Calculated properties

cubic BiPtSb [P213]; r2SCAN; density ρ 11.94 g/cm^3; decomposition energy ΔE_d (compound minus competing phases) 12 meV atom⁻¹; crystal binding energy relative to isolated atoms 3.89 eV/atom; density of states at the Fermi energy 0.18 per eV per atom
monoclinic Zn2Co13GeN3 [C2/m]; r2SCAN (remark: the magnetic order is undecided); maximum local moment m_max 2.22 Bohr magnetons; net magnetization 0.95 T; absolute value of the spin polarization at E_F 38 %; energy change from FM to the most stable non-FM ordering 3 meV per magnetic atom
Ti4NbN5 [I4/m]; r2SCAN; formation energy -1.79 eV/atom
triclinic K2N2O5 (100) [P1]; r2SCAN (remark: perhaps lowered by a distortion); γ_surf 0.21 J m-2
MnInCrS4 [Imma]; r2SCAN; bulk modulus K 79 GPa
monoclinic BaVO6As [P21/c]; r2SCAN; bulk modulus K 65 GPa
triclinic GaS2 [P-1], Zn_Ga; the study of a defect (r2SCAN+rVV10, against HSE06's band edges, with one trapped carrier's self-interaction removed); mid-gap defect formation energy in the most favourable chemical-potential limit 0.07 eV
AgCuAl2S4 [I-4]; r2SCAN; atomic volume 19.7 A^3/atom
Dy2NF2 [P-3m1]; r2SCAN+rVV10; bulk modulus K 133 GPa
triclinic CaY7Si3O20As [P1]; r2SCAN; shear modulus of elasticity 56 GPa; Young's modulus 139 GPa
fcc Ni, spin-unpolarized; r2SCAN; formation energy 0.12 eV/atom
rhombohedral AlInO3 [R32]; r2SCAN; atomic volume 10.5 A^3/atom